Computed values

[HSE06] Hf₂IrSi₂ (space group P4/mbm), (100)-oriented surface, slab thickness = 9.3 Å: workfunction = 4.02 eV
[HSE03+SOC] MgLaAgIn (space group F4̄3m), (110)-oriented surface, slab thickness = 5.1 Å: workfunction = 3.28 eV
[r2SCAN] Sc₅CoGa₄ (space group P4/mmm), (110)-oriented surface, slab thickness = 6.8 Å: workfunction = 4.00 eV
[r²SCAN+SOC] Sc₂SnN (space group P6₃/mmc), (112̄0)-oriented surface, slab thickness = 8.2 Å: workfunction = 3.23 eV
[TM] CaYSeS (space group R3m), (112̄0)-oriented surface, slab thickness = 5.9 Å: workfunction = 2.57 eV
[HSE06] Au8InSn2 (space group C2/m), (001) surface, 6.4 Å film: workfunction = 4.42 eV
[PBEsol] Au₇Cu₂ (space group P6̄2m), (101̄0)-oriented surface, slab thickness = 20.0 Å: workfunction = 5.17 eV
[HSE06] La₂GaTe (space group Cmcm), (001)-oriented surface, slab thickness = 17.4 Å: workfunction = 2.78 eV